First-principles data

Formula, System, Functional, Remark, Result
gas-phase reaction Li(Me-amd) → Li + Me-amd, "Me-amd: N,N'-dimethylacetamidinato", ωB97M(2)//PBE0-D3(BJ), not checked against measurements, BDE at 298 K 366.9 kJ mol⁻¹
gas-phase reaction AsCl2(NHMe) → AsCl2 + NHMe, -, ωB97M-V//PBE0-D3(BJ), not checked against measurements, BDE at 298 K 269.9 kJ mol⁻¹; ΔG_rxn at 298 K and 1 bar 218 kJ mol⁻¹; ΔG_rxn at 500 K and 1 bar 182 kJ mol⁻¹; ΔG_rxn at 700 K and 1 bar 147 kJ mol⁻¹